Within LAK on r²SCAN geometries, an H atom (neighbours Zn at 1.62 Å (which has 3 O), In at 2.00 Å (5 O), In at 2.44 Å (5 O); nearest O at 2.58 and 2.67 Å) at an O vacancy holding one H (charge +1; as H on metal; the missing O was bonded to 3 In and 1 Zn; nearest metals Zn at 1.9 Å, In at 2.1 Å, In at 2.2 Å, In at 2.8 Å and Zn at 3.0 Å) in amorphous In-Ga-Zn-O (In:Ga:Zn = 5:1:3) (remark: such values missed their lab check, which had only other elements; a learned potential made the glass) is found to have a NQCC C_Q for ²H of 0.054 MHz and a η_Q of 0.47. Within HSE06 on r²SCAN geometries, an H atom (neighbours Zn at 1.65 Å (which has 3 O), Ga at 1.78 Å (4 O); nearest O at 2.52 and 2.53 Å) at an O vacancy holding one H (charge +1; as H on metal; the missing O was bonded to 1 Ga and 2 Zn; nearest metals Zn at 2.0 Å, Ga at 2.1 Å, Zn at 2.3 Å, Ga at 2.9 Å and Ga at 3.2 Å) in Ga-Zn-O in the amorphous phase (Ga:Zn at. ratio 1:1) (remark: such values missed their lab check, which had only other elements; a learned potential made the glass) is found to have a NQCC C_Q for ²H of 0.066 MHz and a η_Q of 0.33. An H atom (neighbours In at 1.82 Å (which has 4 O), In at 1.82 Å (2 O); nearest O at 2.45 and 2.66 Å) at an O vacancy holding one H (charge -1; as H on metal; the missing O was bonded to 3 In; nearest metals In at 1.4 Å, In at 2.2 Å, In at 2.6 Å, In at 3.6 Å and Ga at 3.8 Å) in amorphous In-Ga-Zn-O (In:Ga:Zn = 4:1:1) was studied in LAK on r²SCAN geometries (remark: such values missed their lab check, which had only other elements; a learned potential made the glass; metals trap two of the electrons, and in HSE06 such forms are almost never as stable as charge +1; includes a lasting rearrangement of the glass), where its NQCC C_Q for ²H equals 0.084 MHz and its η_Q equals 0.17. An H atom (of a hydroxyl; nearest O at 0.986 and 2.37 Å; its O has In at 2.09 Å (which has 6 O), In at 2.32 Å (6 O), In at 2.39 Å (7 O)) at interstitial H (charge -1; as a hydroxyl; nearest metals In at 2.1 Å, In at 2.4 Å, In at 2.4 Å, In at 2.7 Å and In at 2.8 Å) in amorphous In-Ga oxide (In:Ga = 2:1) was studied in DFT (r2SCAN) (remark: such values missed their lab check, which had only other elements; a learned potential made the glass; the structure isn't a minimum in HSE06; it may ionize in a larger cell; metals trap two of the electrons, and in HSE06 such forms are almost never as stable as charge +1), where its NQCC C_Q for ²H equals 0.238 MHz and its η_Q equals 0.08.